At the r2SCAN+rVV10 level, a wurtzite-type Al₀.₆₇Sc₀.₃₃N(0001) capacitor with Si-terminated CoSi₂(111) electrodes at zero bias (8 cation planes thick, ordered alloy with zigzag chains of the rarer cation, fluorite-type CoSi2 strained to fit the film, abrupt single-domain model, at the interface that the polarization points away from) (remark: not checked against measurements; an electrode reconstructed) shows an area-normalised count of contacts from film scandium to electrode silicon of 6.0 per nm², a closest Sc(film)···Si(electrode) contact of 2.73 Å and a mean contact distance between the film's scandium and the electrode's silicon atoms of 2.89 Å.